Computed values

2H-WSe₂, substitutional Bi on the W site by DD-RSH-CAM (remark: spin-orbit coupling matters here, and is left out; a lower state may be missing; this method missed its lab check) -> transition level above valence band (0/-1) 0.56 eV, transition level below conduction band (0/-1) 0.95 eV
zinc-blende BN, H-Si pair (Hᵢ–Si(B)), in its lowest form at each charge by r2SCAN (remark: the pair may not be bound; not checked against measurements) -> transition level above valence band (+2/0) 1.89 eV, pressure coefficient of the transition level's height above the valence band (+2/0) -7 meV/GPa, pressure coefficient of the transition level's depth below the conduction band (+2/0) 10 meV/GPa